We ran HSE on the (010) surface of Pb4S3Se (P21/m) (10.5 Å film) and found that its electron affinity is 3.57 eV. When Y3C (No. 71) is calculated with GGA-PBEsol (remark: doubtful: it relaxed to a cell whose proportions differ from the given one's by over 8%), the bulk modulus B_0 is 58 GPa. We ran HSE on a neutral Cr-site vacancy in CrWB (No. 71) (30-atom cell, from the pure elements) (remark: doubtful: it includes the strain energy of another functional's geometry) and found that its energy of formation is 1.85 eV. When the (010) face of B5P2AsSb2 (No. 44) (6.8 Å film) is calculated with optB86b-vdW, the VBM depth below vacuum is 4.94 eV.